Computed values

LC-ωPBE-D3(BJ)/SMD//B3LYP-D4 with no outer waters and a literature proton hydration energy run on dissociation of aqueous [Pt(NH₂OH)(H₂O)₃]²⁺ into [Pt(NH₂OH)(OH)(H₂O)₂]⁺ and H⁺, ligand, in any protonation state: hydroxylamine (remark: the same calculation in ωB97M-V/SMD missed its lab check; the method's mean absolute error on like measurements is 4.1 log units) finished: acid dissociation exponent at 25 °C = -1.0
PBEsol run on Ru(0001), with a quarter layer of O in hcp hollows (2×2), band of the Ru-O stretch of O bonded to three Ru and Ti (the higher in wavenumber of 2 such; one mode per cell) at the reacting site after the step Ti(NMe2)4 → Ti(NMe2)3* + NMe2*, 1.0 nm² supercell (remark: such values missed their lab check in r2SCAN+rVV10; the product may have lower forms) finished: harmonic wavenumber = 468 cm⁻¹
r2SCAN ΔSCF run on amorphous In-Ga-Zn oxide (In:Ga:Zn = 1:3:6), Ga atom (neighbours O at 1.87, 1.87, 1.94, 2.01 and 2.01 Å; nearest metal Zn at 2.87 Å), defect-free, quenched sample 7 (remark: not checked against measurements; a learned potential made the glass) finished: XPS chemical shift ΔEb of the Ga 2p level relative to its mean in the defect-free film = -0.22 eV
r2SCAN run on Zn-substituted SiGe (F-43m, 3.12% Zn occupancy on the Si site, 7.3×10²⁰ cm⁻³), ordered alloy phase, periodic dopants in the neutral charge state, undoped r2SCAN lattice vectors, spin-orbit effects omitted (remark: not checked against measurements) finished: dopant-induced energy shift of the lowest-lying state split from the valence-band edge = -0.644 eV, spectral weight of the lowest VBM-derived level = 15 %, doping shift ΔEv of the second-lowest-energy component of the split VB edge = 0.258 eV, spectral weight in the next-to-lowest level arising from valence band edge splitting = 83 %
r2SCAN+rVV10 run on Ta₂O₅ (amorphous), reaction Ta-O + HBr → Ta-Br + H-O of one molecule with one Ta-O bond, product of attack on Ta with 5 O ligands, at one bond of length 1.89 Å selected for a low TS, leaving O attached to 2 Ta at 160° relative to the bond (remark: a learned potential made the glass; the molecule splits at another bond first; the attacked bond doesn't fully break) finished: distance between the attacked Ta and the leaving O = 2.07 angstrom, r(Ta_attacked–Br_molecule) = 2.57 angstrom, distance d(Br–H) between the molecule's Br and the H being transferred = 3.91 angstrom, r(leaving O···transferred H) = 0.98 angstrom
rev-vdW-DF2 with spin-orbit coupling run on a 6-layer stack of MoS2 in AbA BcB AbA BcB CaC BcB stacking, sites lettered from the bottom, anions in capitals (remark: not checked against measurements) finished: layer-projected weight of the valence band maximum (VBM) on layer 6 from the bottom = 9 %, vacuum-aligned CBM at fractional position 0.56 along Γ→K (top-side vacuum reference) = -4.629 eV, contribution of layer 1 from the bottom to the conduction band minimum = 10 %, contribution of layer 2 from the bottom to the conduction band minimum = 22 %, contribution of layer 3 from the bottom to the conduction band minimum = 38 %, contribution of layer 4 from the bottom to the conduction band minimum = 21 %
r2SCAN+rVV10 run on W(110) (one adatom), added W atom (originally bonded to 4 W), surface unit cell of 1.77 nm² finished: Bader atomic charge of W = -0.19 e, shortest W-surface bond distance, d_min = 2.44 angstrom
r2SCAN run on a-In–Ga–Zn–O with cation ratio In:Ga:Zn = 2:1:1, In atom (with a share of the trapped electrons; neighbours O at 2.10, 2.10, 2.21, 2.32 and 2.33 Å; nearest metal In at 2.89 Å; 2.29 Å from the defect) at an O vacancy (charge 0; the missing O was bonded to 3 In and 1 Zn; nearest metals In at 1.8 Å, Zn at 2.1 Å, In at 2.3 Å, In at 2.3 Å and Ga at 3.3 Å) (remark: such values missed their lab check, which had only other elements; a learned potential made the glass) finished: nuclear quadrupole interaction constant C_Q(¹¹⁵In) = 194 MHz, quadrupole asymmetry parameter η = 0.72